Calculated properties

## SiH$_3$SiH$_2$* on NiSi(010) (Ni/Si termination, cell with b < a < c)
RPBE//rev-vdW-DF2 results
remark: the same calculation in rev-vdW-DF2 missed its lab check; an adsorbate has partly split
reaction energy of formation from gaseous SiH$_4$ and gaseous H$_2$: -0.44 eV

## F_O defect in amorphous InGaZnO$_4$, O site, bond lengths before defect formation: 1.89 Å to Ga, 1.95 Å to Zn, 2.12 Å to In, ε$_F$ at CBM, vs. ½F$_2$ and ½O$_2$
r²SCAN results
remark: a learned potential made the glass; not checked against measurements; one site in one model
ΔE$_f$ (charge +1): -1.08 eV
ΔE$_f$ (charge -1): 1.84 eV

## Ru(hfac)2(CO) adsorbed on Ru(0001), hfac: hexafluoroacetylacetonate
r2SCAN+rVV10//rev-vdW-DF2 results
remark: the same calculation in rev-vdW-DF2 missed its lab check
formation energy with Ru(s), CH$_4$(g), H$_2$O(g), HF(g) and H$_2$(g) as reference species: 17.95 eV

## CH3N(C)CH2 adsorbed on Ir(111)
rev-vdW-DF2 results
remark: this method missed its lab check
ΔE$_f$ (vs. CH$_4$(g), NH$_3$(g), H$_2$(g)): 2.58 eV

## ring-C6 adsorbed on Si-terminated NbSi2(10-12), ring-C6: a ring of bare carbon atoms
r2SCAN+rVV10//rev-vdW-DF2 results
remark: the same calculation in rev-vdW-DF2 missed its lab check; the surface itself rearranges
reaction energy of formation from gaseous CH$_4$ and gaseous H$_2$: 11.04 eV

## SiHCl adsorbed on Si-terminated TaSi2(10-12)
r2SCAN+rVV10//rev-vdW-DF2 results
remark: the same calculation in rev-vdW-DF2 missed its lab check
ΔE$_f$ (vs. SiH$_4$(g), HCl(g), H$_2$(g)): -1.72 eV

## PH/Co(0001)
RPBE//rev-vdW-DF2 results
remark: the same calculation in rev-vdW-DF2 missed its lab check
reaction energy of formation from gaseous PH$_3$ and gaseous H$_2$: -0.90 eV

## SiCl$_2$F on Si-terminated tetragonal MoSi$_2$(112)
rev-vdW-DF2 results
remark: this method missed its lab check
formation energy ΔE$_f$ with respect to gaseous HF, SiH$_4$, HCl and H$_2$: -3.86 eV

## Cl on O's site in amorphous Ga-Zn oxide (Ga:Zn = 1:5), at an O site originally bonded to Ga at 1.82 Å, Ga at 1.84 Å, Zn at 1.98 Å, Fermi level at the conduction band minimum, against ½Cl2 and ½O2
r²SCAN results
remark: a learned potential made the glass; not checked against measurements; one site in one model; the ion has left its site, so it's more like an interstitial near a neutral vacancy
ΔE$_f$ (charge -1): 1.98 eV

## chlorine interstitial (Cl_i) in amorphous In-Ga oxide with In:Ga = 3:1, at a site where it rests at charge -1 as a chloride ion, with Cl bonded to In at 2.47 Å, In at 2.64 Å, Ga at 2.69 Å, Fermi level at the conduction band minimum, against ½Cl2
r²SCAN results
remark: a learned potential made the glass; not checked against measurements; one site in one model
ΔE$_f$ (charge -1): 0.37 eV

## SiIOC(CH3)(CHC(CH3)(O)) adsorbed on Si-terminated PtSi(011) (axes b < a < c)
optB88-vdW//rev-vdW-DF2 results
remark: the same calculation in rev-vdW-DF2 missed its lab check
formation energy relative to CH$_4$(g), H$_2$O(g), SiH$_4$(g), HI(g) and H$_2$(g): 1.26 eV

## CCHCHC(O)CHC/Mo(110)
rev-vdW-DF2 results
remark: this method missed its lab check
ΔE$_f$ (vs. CH$_4$(g), H$_2$O(g), H$_2$(g)): 4.23 eV

## surface-bound CCC on silicon-terminated Mo$_5$Si$_3$(110)
rev-vdW-DF2 results
remark: this method missed its lab check
reaction energy of formation from gaseous CH$_4$ and gaseous H$_2$: 5.01 eV

## adsorbed Si atom on Rh(211)
r2SCAN+rVV10//rev-vdW-DF2 results
remark: the same calculation in rev-vdW-DF2 missed its lab check; the slab's lower magnetic state isn't used
reaction energy of formation from gaseous SiH$_4$ and gaseous H$_2$: -2.62 eV

## one excess H2O in molecular or dissociated (2 OH) form in a-InGaZnO (In/Ga/Zn = 2/1/3), at a site beside a void where it rests at charge 0 as two hydroxyls, with O bonded to Zn at 1.97 Å, Zn at 2.08 Å, In at 2.26 Å, and O bonded to Ga at 1.84 Å, Zn at 2.04 Å, Fermi level at the conduction band minimum, against water vapour
HISS results
remark: a learned potential made the glass; not checked against measurements, and a related check on crystals missed; without dispersion; one site in one model
ΔE$_f$ (charge 0): -0.90 eV

## O vacancy near the interface of SiO$_2$ on the polar faces of GaN, depth 4.1 Å in a-SiO$_2$ from interface 2 with the N face (000-1) of GaN, site with 2 Si neighbours, E$_F$ = E$_V$(GaN), referenced to isolated O$_2$ molecules
HISS results
remark: one site in one model; not checked against measurements
ΔE$_f$, charge state +2: 2.61 eV
ΔE$_f$, charge state +1: 4.19 eV
ΔE$_f$, charge state 0: 5.40 eV